Simulation summary

PET-OMat-S (machine-learned potential) run on CdAlSbSe (space group R3m) finished: atomic volume = 29.9 Å³ per atom